Simulation summary

Task: estimate the HSE result for Cu3InTe4 (No. 115).
Answer: theoretical bandgap 0.00 eV